1. W₂Mo₅ intermetallic [No. 139], (101) surface plane, 9.3 Å slab: r2SCAN+SOC calculated energy gap 0.00 eV
2. TaRuCu3Pt [R3m]: r²SCAN electronic density of states near the Fermi level (within about 0.4 eV) 0.791 states/eV per atom, G_VRH 70.60 GPa, polycrystalline Young's modulus (Hill) 192.3 GPa, Γ-point frequency of the computational cell's topmost phonon branch 382.5 cm^-1, Poisson's ratio νH in the Hill approximation 0.362, polycrystalline longitudinal sound velocity 4.875 km/s